Computed values

Compound; Space group; Functional; Remark; Theoretical direct–fundamental bandgap difference (TASK) [eV]
WN2 (tungsten dinitride); P-6m2, no. 187; TASK; -; 0.31
Al2Ir2Os4ZrHf2Si; P-3m1, no. 164; TASK; -; 0.34
ZnSiN2 (zinc silicon nitride); P41212, no. 92; TASK; -; 0.00
Dy3Se4O12F; P63mc, no. 186; TASK; 4f levels left out; 0.01